[DFT (r2SCAN)] amorphous Ga-Zn oxide (Ga:Zn = 2:1), O atom (bonded to 2 Ga and 1 Zn; 3.49 Å from the defect) at an O vacancy (charge +2; the missing O was bonded to 3 Ga; nearest metals Ga at 2.7 Å, Ga at 2.7 Å, Ga at 3.3 Å, Zn at 3.3 Å and Ga at 3.3 Å) (remark: not checked against measurements; a learned potential made the glass; without the cell's charged background, about 0.2 eV higher per unit of positive charge; with the core hole its sign may differ): initial-state chemical shift of the O 1s binding energy from its mean in the defect-free film = -0.33 eV, initial-state contribution to the O 1s binding energy shift, referenced to the same atom with no defect present = -0.12 eV
[PBEsol on r²SCAN geometries] CoSi2 (space group Fm-3m), Fe migration by the vacancy mechanism, on Co's site, paired with a vacancy of Co (remark: not checked against measurements): Eb(solute–vacancy), with Eb > 0 for attraction = 0.08 eV
[HSE06 on r²SCAN geometries] a-InGaZnO4 (cooling rate 3 K/ps), In atom (neighbours O at 2.12, 2.17, 2.20, 2.22, 2.23 and 2.29 Å; nearest metal Ga at 3.03 Å; 4.52 Å from the defect) at an O vacancy with one H 2.8 Å away (charge 0; as H on metal; the missing O was bonded to 1 Ga and 3 Zn; the metals nearest to the vacant site are Zn at 1.9 Å, In at 2.2 Å, Zn at 2.6 Å, Zn at 2.7 Å and Zn at 3.1 Å) (remark: a learned potential made the glass; it may ionize in a larger cell; this form is never the stable one in HSE06): atomic s spin population ρs in the PAW sphere = 0.004 electrons, p-orbital spin population in the atom's PAW sphere = 0.000 electrons, l = 2 spin population in the atom's PAW augmentation sphere = 0.000 electrons
[HSE06 on r²SCAN geometries] amorphous ternary oxide containing indium and gallium in a mole ratio of 3 to 1, O atom (bonded to 3 In and 1 Ga at 1.87 to 2.38 Å), non-defective cell, melt-quench realization 8 (remark: such values missed their lab check; a learned potential made the glass): ¹⁷O quadrupolar coupling constant C_Q = 4.50 MHz